We ran DFT (PBE) on a 2D sheet of tungsten(IV) selenide (WSe2) (-1.2% biaxial strain in its plane) and found that its strain energy E_s is 4.644 meV/atom and its average in-plane stress σ_2D (+ tensile, − compressive) is -1.785 N/m.

When caesium magnesium fluoride (CsMgF3) (Pm-3m) (+1.6% biaxial strain in the (001) plane) is calculated with PET-MAD-S 1.6 (machine-learned potential), the strain energy E_s is 2.586 meV/atom and the avg. in-plane stress (+ = tension) is 1.686 GPa.

We ran PET-MAD-S 1.6 (machine-learned potential) on a 2D sheet of Hg6Si2O7 (+2.4% uniaxial strain along a shortest lattice vector) and found that its strain energy E_s is 1.325 meV/atom and its in-plane uniaxial stress (+ tensile, − compressive) is 0.488 N/m.

When La2PbSnS6 (P21/c) (-2.4% uniaxial strain along [100]) is calculated with PET-OMat-S (machine-learned potential), the strain energy E_s is 2.151 meV/atom and the longitudinal stress in uniaxial tension (+) or compression (−) is -1.125 GPa.

We ran MACE-MPA-0 (machine-learned potential) on delta′-NbN (P63/mmc) (+3% uniaxial strain along [0001], other dimensions held) and found that its strain energy E_s is 17.99 meV/atom and its longitudinal stress in uniaxial tension (+) or compression (−) is 17.33 GPa.

When Sn3SeTe2 (C2/m) (+0.8% uniaxial strain along [010]) is calculated with DFT (r2SCAN), the strain energy E_s is 0.307 meV/atom and the longitudinal stress in uniaxial tension (+) or compression (−) is 0.428 GPa.

We ran DFT (PBEsol) on YTaAg3Ga3 (P-4m2) (+1.5% biaxial strain in the (110) plane, other dimensions held) and found that its strain energy E_s is 5.529 meV/atom and its avg. in-plane stress (+ = tension) is 3.324 GPa.

We ran MACE-MPA-0 (machine-learned potential) on HfZrTi2N4 (Pmmm) (+1.6% biaxial strain in the (010) plane, other dimensions held) and found that its strain energy E_s is 10.63 meV/atom and its avg. in-plane stress (+ = tension) is 9.341 GPa.

When gray As (R-3m) (-2.4% uniaxial strain along [1-100]) is calculated with PBE+D4, the strain energy E_s is 4.054 meV/atom and the longitudinal stress in uniaxial tension (+) or compression (−) is -2.690 GPa.

When MgZnO2 (R-3m) (+2.4% biaxial strain in the (0001) plane) is calculated with DFT (PBEsol), the strain energy E_s is 11.33 meV/atom and the avg. in-plane stress (+ = tension) is 7.934 GPa.

We ran DFT-LDA on Pb4SSeTe2 (P2/m) (+3.6% shear strain between [100] and [010]) and found that its strain energy E_s is 4.041 meV/atom and its shear stress τ is 1.248 GPa.

When Cu3PTe4 (I-42m) (+1% biaxial strain in the (100) plane) is calculated with MACE-MPA-0 (machine-learned potential), the strain energy E_s is 0.910 meV/atom and the avg. in-plane stress (+ = tension) is 0.551 GPa.

When GeSiN2O (Cc) (+1.5% biaxial strain in the (001) plane) is calculated with DFT (PBEsol), the strain energy E_s is 4.403 meV/atom and the avg. in-plane stress (+ = tension) is 3.779 GPa.

We ran rigid-ion Morse (force field) on Ge3SiO8 (P2/m) (+1.6% biaxial strain in the (010) plane) and found that its strain energy E_s is 6.624 meV/atom and its avg. in-plane stress (+ = tension) is 6.953 GPa.

We ran DFT (PBE) on Mg2In2O5 (P63/mmc) (-2% biaxial strain in the (11-20) plane) and found that its strain energy E_s is 5.592 meV/atom and its avg. in-plane stress (+ = tension) is -3.136 GPa.

We ran DFT (PBEsol) on cubic strontium titanium oxide (+2% biaxial strain in the (001) plane) and found that its strain energy E_s is 10.66 meV/atom and its avg. in-plane stress (+ = tension) is 7.101 GPa.

We ran PET-OMat-S (machine-learned potential) on Pt3NiSi4 (Pm) (+2% biaxial strain in the (001) plane) and found that its strain energy E_s is 8.845 meV/atom and its avg. in-plane stress (+ = tension) is 4.671 GPa.

When NbRu (P4/mmm) (-1.2% uniaxial strain along [110]) is calculated with DFT (PBEsol) (remark: doubtful), the strain energy E_s is 1.248 meV/atom.

When a 2D sheet of MoSSe (+3.6% uniaxial strain along a shortest lattice vector) is calculated with PET-OMAD-S (machine-learned potential), the strain energy E_s is 12.85 meV/atom and the in-plane uniaxial stress (+ tensile, − compressive) is 3.815 N/m.

We ran DFT (PBEsol) on Hf4Sn2SiGeO16 (P-4m2) (+1.6% uniaxial strain along [110]) and found that its strain energy E_s is 0.939 meV/atom and its longitudinal stress in uniaxial tension (+) or compression (−) is 1.674 GPa.

We ran MACE-MPA-0 (machine-learned potential) on ε-dititanium nitride (P42/mnm) (-2.4% biaxial strain in the (001) plane) and found that its strain energy E_s is 18.49 meV/atom and its avg. in-plane stress (+ = tension) is -10.51 GPa.

We ran PET-OMat-S (machine-learned potential) on Y6ScInN8 (R-3m) (-3% biaxial strain in the (10-10) plane) and found that its strain energy E_s is 29.11 meV/atom and its avg. in-plane stress (+ = tension) is -11.59 GPa.

When Ba2LaTaO6 (R-3) (-2.25% uniaxial strain along [0001]) is calculated with PET-OMAD-S (machine-learned potential), the strain energy E_s is 3.291 meV/atom and the longitudinal stress in uniaxial tension (+) or compression (−) is -2.992 GPa.

We ran MACE-MPA-0 (machine-learned potential) on Ga7P6As (Imm2) (+2% uniaxial strain along [100]) and found that its strain energy E_s is 2.843 meV/atom and its longitudinal stress in uniaxial tension (+) or compression (−) is 2.122 GPa.

When Si4C3Ge (Cm) (-4.5% uniaxial strain along [100], other dimensions held) is calculated with DFT (PBEsol) (remark: doubtful), the strain energy E_s is 28.96 meV/atom.

We ran PET-OMAD-S+D3(BJ) (machine-learned potential) on Hg6SeS2Te3 (P31m) (-1.5% biaxial strain in the (10-10) plane) and found that its strain energy E_s is 1.897 meV/atom and its avg. in-plane stress (+ = tension) is -0.592 GPa.

When CoAgCu2 (Pmm2) (-1.6% uniaxial strain along [001]) is calculated with EAM (force field), the strain energy E_s is 0.819 meV/atom and the longitudinal stress in uniaxial tension (+) or compression (−) is -1.233 GPa.

We ran DFT (PBE) on Cu3TeS3Cl (R3m) (+0.8% biaxial strain in the (0001) plane) and found that its strain energy E_s is 0.676 meV/atom and its avg. in-plane stress (+ = tension) is 0.766 GPa.

We ran MACE-MPA-0+D3(BJ) (machine-learned potential) on Mo2S3Se (P3m1) (-3% uniaxial strain along [1-100]) and found that its strain energy E_s is 13.51 meV/atom and its longitudinal stress in uniaxial tension (+) or compression (−) is -7.895 GPa.

We ran SevenNet-0 (machine-learned potential) on TiSe2O6 (P21/c) (+3% biaxial strain in the (100) plane, other dimensions held) and found that its strain energy E_s is 6.093 meV/atom and its avg. in-plane stress (+ = tension) is 1.999 GPa.

We ran MACE-MPA-0+D3(BJ) (machine-learned potential) on Zn2SO4 (P2/c) (-0.75% biaxial strain in the (001) plane) and found that its strain energy E_s is 0.185 meV/atom and its avg. in-plane stress (+ = tension) is -0.272 GPa.

We ran SevenNet-l3i5 (machine-learned potential) on Ba2ScTaO6 (P4/mmm) (+1.5% uniaxial strain along [100]) and found that its strain energy E_s is 2.401 meV/atom and its longitudinal stress in uniaxial tension (+) or compression (−) is 3.477 GPa.